When MgO (rock-salt, Fm-3m) is measured, the band gap is 7.8 eV (approximate).
Q: What does HSE give for MgO [P4/nmm]?
A: The computed smallest direct gap is 3.209 eV.

Task: estimate the GGA-PBE result for pyrochlore Y2Hf2O7 [Fd-3m, no. 227] (+1% uniaxial strain along [110]).
Answer: volume 13.2 Å³/atom

Q: What does GGA-PBEsol give for Y2Ti2O5S2 [I4/mmm, no. 139]?
A: The lowest optical phonon at the zone centre (negative if imaginary) is 73.33 cm⁻¹.

Q: What does LAK give for Nb3AsP2 [Cc, no. 9] (remark: doubtful: it includes the strain energy of another functional's geometry)?
A: The energy relative to the C2 order is 1.134 meV/atom.